DFT results

formula & system & functional & remark & ⁷¹Ga quadrupolar coupling constant C_Q [MHz] & η (EFG) \\
\hline
amorphous In-Ga oxide (In:Ga = 1:5) & Ga atom (neighbours O at 1.84, 1.85 and 1.88 Å; H at 1.66 Å; nearest metal Ga at 3.10 Å; 1.66 Å from the defect) at an O vacancy holding one H (charge +1; as H on metal; the missing O was bonded to 3 Ga; nearest metals Ga at 1.7 Å, Ga at 2.1 Å, Ga at 2.2 Å, Ga at 3.4 Å and Ga at 3.6 Å) & HSE06 on r2SCAN geometries & such values missed their lab check; a learned potential made the glass; the structure isn't a minimum in HSE06 & -16.9 & 0.68 \\
non-crystalline Ga$_{2}$O$_{3}$ & Ga atom (bonded to 5 O; 3.68 Å from the defect) at interstitial H (charge -1; as H on metal; nearest metals Ga at 1.6 Å, Ga at 2.0 Å, Ga at 2.7 Å, Ga at 2.9 Å and Ga at 2.9 Å) & r²SCAN & such values missed their lab check; a learned potential made the glass; usually not the lowest form at this charge & 5.3 & 0.78 \\
a-GaZnO (Ga:Zn = 5:1) & Ga atom (with a share of the trapped electrons; neighbours O at 1.84, 1.92 and 1.98 Å; nearest metal Ga at 2.40 Å; 1.66 Å from the defect) at an O vacancy holding one H (charge -1; as H on metal; the missing O was bonded to 3 Ga; nearest metals Ga at 1.6 Å, Ga at 1.7 Å, Ga at 2.1 Å, Ga at 3.2 Å and Ga at 3.6 Å) & HSE06 on r2SCAN geometries & such values missed their lab check; a learned potential made the glass; metals trap two of the electrons & -28.9 & 0.63 \\
a-InGaO (In:Ga = 1:2) & Ga atom (bonded to 5 O; 3.54 Å from the defect) at an O vacancy (charge 0; the missing O was bonded to 3 Ga; nearest metals Ga at 1.6 Å, Ga at 1.7 Å, Ga at 2.3 Å, Ga at 2.9 Å and Ga at 3.1 Å) & r²SCAN & such values missed their lab check; a learned potential made the glass & 13.7 & 0.12 \\
amorphous Ga-Zn oxide (Ga:Zn = 2:1) & Ga atom (bonded to 4 O; 3.82 Å from the defect) at interstitial H (charge -1; as a hydroxyl; nearest metals Ga at 2.4 Å, Zn at 2.5 Å, Zn at 2.6 Å, Zn at 2.6 Å and Ga at 2.7 Å) & r²SCAN & such values missed their lab check; a learned potential made the glass; metals trap two of the electrons; includes a lasting rearrangement of the glass & -18.1 & 0.34 \\